DFT results

At the GFN1-xTB (tight binding) level, Zr3S2Se4 (#146) (+2% uniaxial deformation along [0001]) (remark: doubtful: it relaxed to a cell whose proportions differ from the given one's by over 8%; without LO-TO splitting) shows a highest optical phonon frequency at Γ of 258 cm-1.

According to PBEsol, Y2BiSbO8 (Cmmm) (remark: without LO-TO splitting) has a highest optical phonon frequency at Γ of 709 cm-1.

According to HISS, Ir7Fe (#225) (at 15 gigapascals) (remark: not the ground state; without LO-TO splitting) has a highest optical phonon frequency at Γ of 243 cm-1.

At the r2SCAN level, NaO3 (P21) (at 5 GPa) (remark: without LO-TO splitting) shows a highest optical phonon frequency at Γ of 1098 cm-1.

According to HSE06, Ga2Cu2STe3 (#5) (remark: without LO-TO splitting) has a highest optical phonon frequency at Γ of 311 cm-1.

At the PBEsol level, ScIrGa2 (Cmcm) (+3% uniaxial strain along [010]) (remark: without LO-TO splitting) shows a highest optical phonon frequency at Γ of 243 cm-1.

According to PBEsol, Ti4AgInN2 (P-6m2) (remark: without LO-TO splitting) has a highest optical phonon frequency at Γ of 607 cm-1.

According to PET-OMat-S (machine-learned potential), PtCr2 (#227) (remark: without LO-TO splitting) has a highest optical phonon frequency at Γ of 277 cm-1.

At the HSE06 level, Cs3RbTe2 (P-4m2) (remark: without LO-TO splitting) shows a highest optical phonon frequency at Γ of 77 cm-1.

According to SevenNet-l3i5 (machine-learned potential), YLaGe2 (#38) (remark: without LO-TO splitting) has a highest optical phonon frequency at Γ of 167 cm-1.

According to SevenNet-0 (machine-learned potential), NbAuPd (Cmme) (remark: without LO-TO splitting) has a highest optical phonon frequency at Γ of 199 cm-1.

According to WC, Rh2MgBaN2 (#123) (remark: without LO-TO splitting) has a highest optical phonon frequency at Γ of 852 cm-1.

At the PBEsol level, HfGeO4 (#47) (remark: without LO-TO splitting) shows a highest optical phonon frequency at Γ of 877 cm-1.

According to HSE06+D3(BJ), RhBiBr6 (#5) (remark: without LO-TO splitting) has a highest optical phonon frequency at Γ of 255 cm-1.

At the HSE06 level, VIr2Zn (P4/mmm) (at 2 GPa) (remark: without LO-TO splitting) shows a highest optical phonon frequency at Γ of 308 cm-1.

At the HSE06 level, CuNa2As (#63) (+2% strain along the [001] axis, no transverse cell relaxation) (remark: without LO-TO splitting) shows a highest optical phonon frequency at Γ of 282 cm-1.

According to PBEsol, CdCaK2Sb2 (#115) (+2.4% strain along the [100] axis, no transverse cell relaxation) (remark: without LO-TO splitting) has a highest optical phonon frequency at Γ of 206 cm-1.

According to PBEsol, Sn2NiInPd (#156) (remark: without LO-TO splitting) has a highest optical phonon frequency at Γ of 169 cm-1.

At the r2SCAN level, Cd3Hg2S2Te3 (#44) (remark: without LO-TO splitting) shows a highest optical phonon frequency at Γ of 246 cm-1.

At the r2SCAN level, W2CuPd3 (Pmm2) (on the lattice of W2PtPd3) (remark: without LO-TO splitting) shows a highest optical phonon frequency at Γ of 205 cm-1.

According to rVV10, In2Ga6Se7S (P3m1) (remark: without LO-TO splitting) has a highest optical phonon frequency at Γ of 292 cm-1.

At the r2SCAN level, TaScO4 (#15) (in the YTaO4 lattice) (remark: without LO-TO splitting) shows a highest optical phonon frequency at Γ of 755 cm-1.

At the HSE06 level, InPO4 (#216) (remark: without LO-TO splitting) shows a highest optical phonon frequency at Γ of 1153 cm-1.

At the PBEsol level, Pd2AgB (R3m) (remark: without LO-TO splitting) shows a highest optical phonon frequency at Γ of 550 cm-1.